r2SCAN with semicore states gives an In atom (bonded to 5 O at 2.06 to 2.22 Å) in non-crystalline InGaZnO₄ formed by cooling at 270 kelvin per picosecond (defect-free, quenched sample 2) (remark: such values missed their lab check, which had only other elements; a learned potential made the glass) a quadrupole coupling C_Q of ¹¹⁵In of 292 MHz.